Simulation summary

[CHGNet 0.3.0+D3(BJ) (machine-learned potential)] HgZn4S2Te3 (Cm), -2.25% equibiaxial strain in (001): strain energy per atom = 1.821 meV per atom, average in-plane stress (tensile positive) = -0.528 GPa
[rVV10] C14H14N4O6 (P-1), under uniaxial strain of +3% in the [100] direction: strain energy per atom = 0.248 meV per atom, longitudinal stress in uniaxial tension (+) or compression (−) = 0.277 GPa
[r2SCAN+D3(BJ)] C10H4Cl5NO2S (P-1), -3% uniaxial strain along [001]: strain energy per atom = 0.413 meV per atom, longitudinal stress in uniaxial tension (+) or compression (−) = -0.296 GPa
[MEAM (force field)] Mn4Ni5 (I4/mmm), +3% biaxial strain in the (001) plane, other dimensions held (remark: not the ground state): strain energy per atom = 21.14 meV per atom, average in-plane stress (tensile positive) = 9.004 GPa